Computed values

Formula  Symmetry  System  Functional  Remark  Result
CdLu<sub>2</sub>Se<sub>4</sub>  Pnma  (110) surface  r2SCAN+rVV10  -  surface energy σ 0.77 J/m²
Pd<sub>37</sub>Se<sub>6</sub>  Amm2  -  r2SCAN+rVV10  -  ΔE<sub>f</sub> -0.08 eV atom⁻¹
Y<sub>5</sub>Gd<sub>3</sub>O<sub>12</sub>  P1  -  r²SCAN  the magnetic order is undecided  site magnetic moment (max.) 6.85 Bohr magnetons; spontaneous magnetization 0.27 T; energetic preference for ferromagnetism over the lowest-lying alternative ordering -2 meV per magnetic atom
Ta<sub>2</sub>Sb<sub>3</sub>Se<sub>2</sub>S<sub>2</sub>  P-1  -  r2SCAN+D4  -  V/N 25.2 Å^3/atom